{"formula": "hydroxylated α-cristobalite SiO2(101) (single silanols, 4.9 OH/nm²)", "case": "band of the bend of CH bonded to two C and Hf (mixed with the bend of OH bonded to Si; skeletal bend at CH bonded to two C and Hf; the 5th highest in wavenumber of 5 such; 9 modes per cell) at the reacting site after the step O-Hf(C5H5)2Cl* + H2O → O-Hf(C5H5)2(OH)* + HCl (earlier: HfCp2Cl2 binds at O-H and loses Cl as HCl), cell area 1.6 nm²", "xc": "rev-vdW-DF2", "remark": "not checked against measurements; the product may have lower forms", "IR band intensity per simulation cell (electric field along the surface normal) [km/mol]": 77}
{"formula": "Mo(110) with a (2×1) half-layer of O in threefold hollows", "case": "band of the scissor of NH2 bonded to two Mo (one mode per cell) at the reacting site after the step NH3 → NH2* + H* (NH3 dissociates at a bond to H), cell area 1.1 nm²", "xc": "DFT-PBEsol", "remark": "not checked against measurements; the product may have lower forms", "IR band intensity per simulation cell (electric field along the surface normal) [km/mol]": 34}